{"formula": "Li2Ag3", "sg": "I4/mmm", "case": "+2.4% biaxial strain in the (001) plane, other dimensions held", "xc": "DFT-PBEsol", "nearest-neighbor distance averaged over all atoms [Å]": 2.730, "smallest first-neighbour distance of lithium [Å]": 2.718, "largest Li–ligand distance in the first coordination shell [Å]": 3.288}
{"formula": "Ge2Al2O5", "sg": "P-3m1", "case": "on the lattice of Ge2Ga2O5", "xc": "rVV10", "nearest-neighbor distance averaged over all atoms [Å]": 2.133, "avg. NN distance at the Al site (3 neighbors) [Å]": 1.909}
{"formula": "InGaN2", "sg": "P3m1", "case": "-3% uniaxial strain along [11-20], other dimensions held", "xc": "DFT-PBEsol", "nearest-neighbor distance averaged over all atoms [Å]": 1.973, "smallest first-neighbour distance of indium [Å]": 2.084, "largest In–ligand distance in the first coordination shell [Å]": 2.153}
{"formula": "greenockite (cadmium sulfide)", "case": "+2.4% uniaxial strain along [0001], other dimensions held", "xc": "DFT-PBEsol", "nearest-neighbor distance averaged over all atoms [Å]": 2.540, "smallest first-neighbour distance of sulfur [Å]": 2.540, "largest S–ligand distance in the first coordination shell [Å]": 2.554}